First-principles data

Formula, Space group, Case, Method, Remark, Result, measured
In3Te4, P-3m1, -, r²SCAN+rVV10, -, formation energy from the elements -0.35 eV per atom, -
InSeS, "P21/c, No. 14", -, DD-RSH-CAM with spin-orbit coupling, -, calculated energy band gap 1.64 eV, -
Ca3Au2Bi2, Cmmm, (021) surface, r²SCAN+rVV10, -, surface energy γ 0.78 J/m², -
Hg5SeS4, "P3m1, No. 156", H at an interstitial site (H_i), "the study of a defect (r²SCAN+rVV10, against HSE06's band edges)", -, "E_form (mid-gap Fermi level, growth conditions favoring the defect) 0.40 eV", -
TiSn4O10 (titanium tin oxide), "P-1, No. 2", -, r²SCAN, -, density 6.43 g/cm^3; decomposition energy ΔEd (compound minus competing phases) 21 meV/atom; E_coh 5.21 eV per atom, -
Ta2PtSe7 (tantalum platinum selenide), "C2/m, No. 12", -, r²SCAN+rVV10, -, density 8.23 g/cm^3; decomposition energy ΔEd (compound minus competing phases) 4 meV/atom; E_coh 4.89 eV per atom; N(EF) 0.10 per eV per atom, -
La3Ni3Zn intermetallic, "Cmcm, No. 63", -, r²SCAN, -, formation energy from the elements -0.30 eV per atom, -
Ca3NiPd intermetallic, "P21/m, No. 11", "(101) surface plane, no spin", r²SCAN, -, work function φ 2.64 eV, -
Ni3Si2 (nickel silicide), "Cmcm, No. 63", (100) surface plane, the study of adsorption in BEEF-vdW (on RPBE's structures), -, standard deviation of the hydrogen adsorption energy over the BEEF-vdW ensemble 0.10 eV; standard deviation of the sulfur adsorption energy over the BEEF-vdW ensemble 0.28 eV; BEEF-vdW ensemble standard deviation of E_ads(H) − E_ads(S) 0.22 eV, -
HgBeS2 (mercury beryllium sulfide), "I-42d, No. 122", -, DD-r²SCANH with spin-orbit coupling, -, calculated energy band gap 2.81 eV, -
InOBr, Pmmn, -, r²SCAN+rVV10, -, net spin moment 0.00 μB/atom, -
PbCu2O2, C2/c, (001) surface, the study of adsorption in HSE06+D4 (starting from r²SCAN's structures), -, adsorption energy E_ads of CO calculated using HSE06 with the D4 dispersion correction -0.49 eV, -
rhombohedral C60 polymer (C), "R-3m, No. 166", -, G0W0 from r²SCAN, -, G0W0 onset of fast impact ionisation for electrons 4 eV; onset of fast hole impact ionization (II) in one-shot GW 5.0 eV; electron lifetime τ(Ec + 15 eV) from G_0W_0 0.95 fs; calculated G0W0 band gap used for the impact ionization rates 1.72 eV, "C (diamond): band gap 5.5 eV (indirect, CVD diamond, EELS)"
KGdMo2O8, P-1, -, r²SCAN, the magnetic order is undecided, maximum local magnetic moment 6.87 μB; magnetic polarization J 0.00 T; ferromagnetic stabilization energy relative to the lowest competing magnetic order 0.0 meV per magnetic atom, -
Ca2Co3O8 (calcium cobalt oxide), "C2/m, No. 12", -, r²SCAN, -, density 4.45 g/cm^3; decomposition energy ΔEd (compound minus competing phases) -7 meV/atom; E_coh 5.01 eV per atom, -
Ca2Pd3Ge (calcium palladium germanide), "R-3m, No. 166", (11-23) surface plane, r²SCAN+rVV10, -, surface energy γ 1.25 J/m², -